DFT results

With r²SCAN, we obtain for MoWGe₂Si₂ (C2/m, monoclinic) an average nearest-neighbor distance at the 10-coordinate Mo site of 2.649 Å.